Simulation summary

Q: What does SevenNet-0 (machine-learned potential) give for AlCoMoNi in Pmmm?
A: The formation energy is -0.25 eV per atom.

Q: What does optB88-vdW give for V₂WSi₆ in C222?
A: The formation energy is -0.21 eV per atom.

Task: estimate the r²SCAN result for Ge₃As₄ in I4̄3d.
Answer: formation energy 0.17 eV per atom

Task: estimate the PBEsol result for ordered Mg₀.₈Cd₀.₂S in I4̄m2.
Answer: formation energy -1.25 eV per atom

Q: What does LDA give for AgInSn in Amm2 (remark: doubtful: it includes the strain energy of another functional's geometry)?
A: The formation energy is 0.02 eV per atom.

Task: estimate the AM05 result for MgAl₂GeN₄ in I4̄.
Answer: formation energy -1.03 eV per atom

Q: What does r²SCAN give for Ti₃Zn₂Ga in Cmmm?
A: The formation energy is -0.35 eV per atom.

Task: estimate the OFR2 result for ordered Cu₂GeSe₀.₅S₀.₅Te₂ in Cm (remark: doubtful: it includes the strain energy of another functional's geometry).
Answer: formation energy -0.14 eV per atom

Task: estimate the PET-MAD-S 1.6 (machine-learned potential) result for Y2ScGaN4 in Pmmm.
Answer: formation energy -1.44 eV per atom

Q: What does LDA give for ordered AlAs₀.₂₅Sb₀.₇₅ in P3m1?
A: The formation energy is -0.24 eV per atom.

Q: What does HSE06 give for VPd₂Zn in P4/mmm?
A: The formation energy is -0.45 eV per atom.

Q: What does PET-OMAD-S (machine-learned potential) give for BaMg₂As₂ in Fddd?
A: The formation energy is -0.87 eV per atom.

Q: What does HSE06 give for ordered MoS₀.₅SeTe₀.₅ in P3m1 (remark: doubtful: it includes the strain energy of another functional's geometry)?
A: The formation energy is -0.38 eV per atom.

Task: estimate the WC result for La₂AgSi in Fm3̄m.
Answer: formation energy -0.42 eV per atom

Q: What does LDA give for Na2YAgBr6 in R3?
A: The formation energy is -1.74 eV per atom.

Q: What does MACE-MPA-0+D3(BJ) (machine-learned potential) give for Sb₂O₂Se in P2₁/m?
A: The formation energy is -0.99 eV per atom.

Task: estimate the optB88-vdW result for GeSc₂Se₄ in R3m.
Answer: formation energy -1.33 eV per atom

Task: estimate the PET-OMAD-S (machine-learned potential) result for TaWSi2As2 in P4mm.
Answer: formation energy -0.39 eV per atom

Q: What does SOGGA11 give for PbSn₃Se₄ in Cmmm?
A: The formation energy is -0.44 eV per atom.

Q: What does LDA give for ordered CuGa₀.₅Al₀.₅Te₂ in I4̄2m (remark: doubtful: it includes the strain energy of another functional's geometry)?
A: The formation energy is -0.25 eV per atom.

Q: What does LDA give for LuVN₂ in P6₃/mmc (remark: doubtful: it includes the strain energy of another functional's geometry)?
A: The formation energy is -1.71 eV per atom.

Q: What does GAM give for ordered Sc₀.₂₅In₀.₂₅Al₀.₅N in R3m?
A: The formation energy is -0.20 eV per atom.

Task: estimate the PET-OMAD-S (machine-learned potential) result for ordered InP₀.₈Sb₀.₂ in Cm.
Answer: formation energy -0.16 eV per atom

Q: What does rev-vdW-DF2 give for HfTiZnGa in I4̄m2?
A: The formation energy is -0.37 eV per atom.

Q: What does r²SCAN give for Al₃BP₃Sb in P3m1?
A: The formation energy is -0.20 eV per atom.

Q: What does SevenNet-0 (machine-learned potential) give for V3P in Pm-3n?
A: The formation energy is -0.63 eV per atom.

Task: estimate the PBEsol result for CaAgSbO₄ in I4̄.
Answer: formation energy -1.43 eV per atom

Q: What does PBEsol give for Ir₂PtCu₂Al₃ in Cmm2?
A: The formation energy is -0.49 eV per atom.

Task: estimate the PET-OMAD-S (machine-learned potential) result for Sn2GeSi in R3m.
Answer: formation energy 0.11 eV per atom

Q: What does PBEsol give for Ba2OsBiO6 in R-3 (remark: not the ground state)?
A: The formation energy is -1.91 eV per atom.

Task: estimate the HSE06 result for HfTaTiSi₆ in P2.
Answer: formation energy -0.54 eV per atom

Q: What does r²SCAN give for NbCdGa₂ in P4/mmm?
A: The formation energy is -0.07 eV per atom.